[PET-OMAD-S+D3(BJ) (machine-learned potential)] orthorhombic BeCd₂O₃ (Cmc2₁), Hg atom occupying a Cd lattice site, 1/16 substitution: substitution energy E_sub = 1.5 eV
[BEEF-vdW] orthorhombic dizinc stannate (Zn₂SnO₄) (Cmmm), P atom occupying an O lattice site (3-fold site), 1/16 substitution (remark: doubtful: it includes the strain energy of another functional's geometry): substitution energy E_sub = 4.0 eV
[optB88-vdW] cubic SrRhAs (P2₁3), (0 0 1)-oriented surface, 13.0-Å-thick slab: mean density of states in a window of roughly ±0.2 eV centred on EF = 0.521 states/eV per atom
[r2SCAN] rhombohedral Y₄PdAg₂Ga (R3̄m), (101̄0)-oriented surface, 5.8-Å-thick slab: nearest-neighbor distance averaged over all atoms = 2.877 angstrom, extent of the slab's atomic coordinates along the surface normal = 4.274 angstrom, minimum distance between any two atoms = 2.760 angstrom
[PET-OMAD-S (machine-learned potential)] rhombohedral Ta₃TiVC₅ (R3m), Hf atom occupying a Ta lattice site (site 3 of 3), 1/12 substitution: substitution energy E_sub = -0.6 eV
[SG4] orthorhombic V₃Mo₂Ru (Cmmm), (0 1 0)-oriented surface, 6.4-Å-thick slab (remark: doubtful: it includes the strain energy of another functional's geometry): γ_surf = 3.1 J/m2
[PBEsol] monoclinic CuFeI₄ (C2), neutral vacancy on the Cu sublattice, 36 atoms per supercell, pure elements as reference: energy of formation = 0.7 eV
[r²SCAN+rVV10] rhombohedral Na₂TcI₆ (R3̄), 2D sheet, thickness of 3 layers: energy of cleavage = 0.2 J/m2
[r2SCAN] tetragonal SrRh₂Zn₂ (I4/mmm), (1 0 0)-oriented surface, 10.6-Å-thick slab: nearest-neighbor distance averaged over all atoms = 2.610 angstrom, extent of the slab's atomic coordinates along the surface normal = 8.469 angstrom, minimum distance between any two atoms = 2.431 angstrom
[r²SCAN+D3(BJ)-ATM] rhombohedral InGaF₆ (R3̄), (112̄0)-oriented surface, 7.8-Å-thick slab: E_vac − E_CBM = 5.8 eV
[LDA] orthorhombic Zr₃TiO₈ (Cmmm), (0 1 0)-oriented surface, 10.2-Å-thick slab (remark: doubtful: it includes the strain energy of another functional's geometry): γ_surf = 1.2 J/m2
[PBEsol+SOC] tetragonal MnGaSn (I4/mmm): calculated band-gap energy = 0.0 eV
[r2SCAN] monoclinic Cs₂Hg₃Se₄ (C2/m), neutral Se-on-Hg antisite (next to 2 Se), 36 atoms per supercell, pure elements as reference (remark: doubtful: it includes the strain energy of another functional's geometry): energy of formation = 1.3 eV
[r2SCAN] triclinic AgSnSiAs₃ (P1): E_f = 0.0 eV atom⁻¹
[AM05] TaWSi (P-62m): mean density of states in a window of roughly ±0.4 eV centred on EF = 0.371 states/eV per atom
[r²SCAN+SOC] cubic BaZn₃P₃ (Pm3̄n), Cd atom occupying a Zn lattice site, 1/12 substitution (remark: doubtful: it includes the strain energy of another functional's geometry): substitution energy E_sub = 0.6 eV
[PET-OMAD-S (machine-learned potential)] Ti4Rh5Al (P4/mmm), (110) surface, 8.2 Å film: γ_surf = 2.0 J/m2
[PBEsol] tetragonal Ru₄Ir₄Co (I4/mmm) (remark: without LO-TO splitting): ω_max(Γ) = 246 cm⁻¹
[r2SCAN] Pd4AgO8 (C2/m), (110) surface, 5.2 Å film: work function = 6.3 eV
[HSE06] YNb3Fe8 (P3m1), neutral N interstitial, 36-atom cell: net spin magnetisation per cell = 52.48 Bohr magnetons, max. atomic spin moment ms = 2.979 Bohr magnetons
[PBEsol] tetragonal EuTa₂O₆ (P4/mmm), neutral Ta-on-Eu antisite, simulation box of 36 atoms: avg. 1NN radial relaxation around the defect (+ outward, − inward) = -0.106 angstrom, largest displacement magnitude among host-lattice atoms = 0.352 angstrom
[r2SCAN] tetragonal Ca₂Pt₃NiGe₄ (P4̄m2), neutral vacancy on the Ge sublattice (site 2 of 3), simulation box of 30 atoms: avg. 1NN radial relaxation around the defect (+ outward, − inward) = 0.036 angstrom, largest displacement magnitude among host-lattice atoms = 0.095 angstrom
[r2SCAN] LaIn, slab model of the (110) surface, approx. thickness 14 Å, Ag instead of the outermost In: work function = 3.0 eV
[BLYP] rhombohedral Zr₅Se₈ (R3̄m) (remark: doubtful: it includes the strain energy of another functional's geometry): E_f = -1.4 eV atom⁻¹